HSE06 on r²SCAN+rVV10 geometries predicts that the antipolar Pbca phase of HfO2 with Sc and P substituted on 9.38% and 9.38% of the cation sites, respectively (zero external stress, random alloy modelled by one Hf26Sc3P3O64 SQS) (remark: not checked against measurements) has a relative energy with respect to the ferroelectric Pca2_1 phase of 15.5 meV per formula unit. r²SCAN+rVV10 gives 6.25 cat.% Y-doped monoclinic (P21/c) HfO2 with charge-compensating vacancies on 1.56% of the oxygen sites and the dopants filling consecutive cation planes perpendicular to the c axis of the polar phase (variable-cell relaxation to zero stress, Hf30Y2O63 supercell) (remark: not checked against measurements) a relative energy with respect to the ferroelectric Pca2_1 phase of -35.0 meV per formula unit. HSE06 on r²SCAN+rVV10 geometries gives Tm:Hf0.5Zr0.5O2 in the antipolar Pbca phase, 12.5 cation% Tm, with compensating V_O on 3.12% of O sites (zero external stress, random alloy modelled by one Hf14Zr14Tm4O62 SQS) (remark: not checked against measurements) a relative energy with respect to the ferroelectric Pca2_1 phase of 0.6 meV per formula unit. HSE06 on r²SCAN+rVV10 geometries gives monoclinic (P21/c) HfO2 with N on 1.56% of the anion sites and F on 1.56% of the anion sites (stress-free, Hf32O62NF cell) (remark: not checked against measurements) a relative energy with respect to the ferroelectric Pca2_1 phase of -73.0 meV per formula unit. DFT-LDA gives tetragonal (P42/nmc) HfO2 with Sr on 3.12% of the cation sites and Mo on 3.12% of the cation sites (stress-free, one quasi-random Hf30SrMoO64 cell) (remark: the same calculation in r2SCAN+rVV10 missed its lab check; the tetragonal cell is distorted, and is tetragonal only on average) a relative energy with respect to the ferroelectric Pca2_1 phase of 35.3 meV per formula unit. HSE06 on r²SCAN+rVV10 geometries predicts that antipolar orthorhombic (Pbca) ZrO2 with N on 1.56% of the anion sites and H on 1.56% of the anion sites (variable-cell relaxation to zero stress, Zr32O62NH supercell) (remark: not checked against measurements) has a relative energy with respect to the ferroelectric Pca2_1 phase of -6.7 meV per formula unit. HSE06 on r²SCAN+rVV10 geometries predicts that (V, N)-codoped ZrO2 in the antipolar Pbca structure (3.12% cation and 1.56% anion substitution, respectively) (zero external stress, random alloy modelled by one Zr31VO63N SQS) (remark: not checked against measurements) has a relative energy with respect to the ferroelectric Pca2_1 phase of 2.1 meV per formula unit. r²SCAN+rVV10 gives the antipolar Pbca phase of Hf0.5Zr0.5O2 with Sc and W substituted on 12.5% and 6.25% of the cation sites, respectively (zero external stress, random alloy modelled by one Hf13Zr13Sc4W2O64 SQS) (remark: not checked against measurements) a relative energy with respect to the ferroelectric Pca2_1 phase of -8.9 meV per formula unit. GGA-PBEsol gives K:ZrO2 in the antipolar Pbca phase, 6.25 cation% K, with compensating V_O on 4.69% of O sites (zero external stress, random alloy modelled by one Zr30K2O61 SQS) (remark: not checked against measurements; a more distorted form of the stress-free polar phase is lower) a relative energy with respect to the ferroelectric Pca2_1 phase of -20.8 meV per formula unit. HSE06 on r²SCAN+rVV10 geometries gives monoclinic (P21/c) Hf0.25Zr0.75O2 with Ga on 6.25% of the cation sites and compensating vacancies on 1.56% of the O sites (stress-free, one quasi-random Zr23Hf7Ga2O63 cell) (remark: not checked against measurements) a relative energy with respect to the ferroelectric Pca2_1 phase of -60.6 meV per formula unit. GGA-PBEsol gives Sc/Mo co-doped tetragonal HfO2 (P42/nmc) with 12.5% Sc and 6.25% Mo on the cation sites (zero external stress, random alloy modelled by one Hf26Sc4Mo2O64 SQS) (remark: the same calculation in r2SCAN+rVV10 missed its lab check; the tetragonal cell is distorted, and is tetragonal only on average) a relative energy with respect to the ferroelectric Pca2_1 phase of 23.7 meV per formula unit. DFT-LDA gives monoclinic (P21/c) ZrO2 with V on 12.5% of the cation sites and N on 6.25% of the anion sites (stress-free, one quasi-random Zr28V4O60N4 cell) (remark: not checked against measurements; the polar phase is strongly distorted; a more distorted form of the stress-free polar phase is lower) a relative energy with respect to the ferroelectric Pca2_1 phase of -27.9 meV per formula unit. r²SCAN+rVV10 gives charge-compensated Gd-doped tetragonal Hf0.75Zr0.25O2 (P42/nmc) with Gd on 6.25% of cation sites and vacancies on 1.56% of O sites (zero external stress, random alloy modelled by one Hf23Zr7Gd2O63 SQS) (remark: this method missed its lab check) a relative energy with respect to the ferroelectric Pca2_1 phase of 30.5 meV per formula unit. r²SCAN+rVV10 predicts that Na-doped monoclinic HfO2 (P21/c) with Na on 6.25% of cation sites and charge-compensating vacancies on 4.69% of O sites (zero external stress, random alloy modelled by one Hf30Na2O61 SQS) (remark: not checked against measurements) has a relative energy with respect to the ferroelectric Pca2_1 phase of -33.4 meV per formula unit. GGA-PBEsol gives tetragonal (P42/nmc) ZrO2 with Y on 6.25% of the cation sites and H on 3.12% of the anion sites (stress-free, one quasi-random Zr30Y2O62H2 cell) (remark: the same calculation in r2SCAN+rVV10 missed its lab check) a relative energy with respect to the ferroelectric Pca2_1 phase of 16.8 meV per formula unit. DFT-LDA gives tetragonal (P42/nmc) HfO2 with Sr on 3.12% of the cation sites and Ta on 6.25% of the cation sites (stress-free, one quasi-random Hf29Ta2SrO64 cell) (remark: the same calculation in r2SCAN+rVV10 missed its lab check; the tetragonal cell is distorted, and is tetragonal only on average) a relative energy with respect to the ferroelectric Pca2_1 phase of 40.9 meV per formula unit. HSE06 on r²SCAN+rVV10 geometries predicts that a Pbcn-phase HfO2 supercell with substitutional doping of 3.12 La per 100 cations and 1.56 H per 100 anions (zero external stress, random alloy modelled by one Hf31LaO63H SQS) (remark: not checked against measurements) has a relative energy with respect to the ferroelectric Pca2_1 phase of 0.5 meV per formula unit. r²SCAN gives monoclinic (P21/c) Hf0.5Zr0.5O2 with S on 1.56% of the anion sites (stress-free, one quasi-random Hf16Zr16O63S cell) (remark: not checked against measurements) a relative energy with respect to the ferroelectric Pca2_1 phase of -56.2 meV per formula unit. r²SCAN+rVV10 predicts that the antipolar Pbca phase of Hf0.5Zr0.5O2 with La and W substituted on 6.25% and 3.12% of the cation sites, respectively (zero external stress, random alloy modelled by one Zr15Hf14La2WO64 SQS) (remark: not checked against measurements) has a relative energy with respect to the ferroelectric Pca2_1 phase of -16.6 meV per formula unit. HSE06 on r²SCAN+rVV10 geometries predicts that Ge-doped antipolar orthorhombic Pbca Hf0.25Zr0.75O2 with 3.12% of the cation sites occupied by Ge (zero external stress, random alloy modelled by one Zr24Hf7GeO64 SQS) (remark: not checked against measurements) has a relative energy with respect to the ferroelectric Pca2_1 phase of 8.8 meV per formula unit. r²SCAN+rVV10 gives monoclinic (P21/c) HfO2 with Mg on 3.12% of the cation sites and W on 3.12% of the cation sites (stress-free, one quasi-random Hf30MgWO64 cell) (remark: not checked against measurements) a relative energy with respect to the ferroelectric Pca2_1 phase of -42.8 meV per formula unit. r²SCAN+rVV10 predicts that the antipolar Pbca phase of HfO2 with Ba and Mo substituted on 3.12% and 3.12% of the cation sites, respectively (zero external stress, random alloy modelled by one Hf30BaMoO64 SQS) (remark: not checked against measurements) has a relative energy with respect to the ferroelectric Pca2_1 phase of -23.1 meV per formula unit. r²SCAN gives antipolar orthorhombic (Pbca) ZrO2 with Zn on 6.25% of the cation sites and W on 6.25% of the cation sites (stress-free, one quasi-random Zr28Zn2W2O64 cell) (remark: not checked against measurements) a relative energy with respect to the ferroelectric Pca2_1 phase of -0.8 meV per formula unit. DFT-LDA gives Y/V co-doped tetragonal HfO2 (P42/nmc) with 6.25% Y and 6.25% V on the cation sites (zero external stress, random alloy modelled by one Hf28Y2V2O64 SQS) (remark: the same calculation in r2SCAN+rVV10 missed its lab check; the tetragonal cell is distorted, and is tetragonal only on average) a relative energy with respect to the ferroelectric Pca2_1 phase of -10.8 meV per formula unit.